First-principles data

1. aqueous [VOF(OH)(H2O)3] complex, spin doublet, distorted octahedral coordination: B3LYP-D4/C-PCM with no outer waters bond length d(V-F) 1.902 Å, V–oxo bond length 1.602 Å, V–O(hydroxo) bond length 1.901 Å, shortest V–OH2 bond length 2.082 Å, longest V–O(aqua) distance 2.512 Å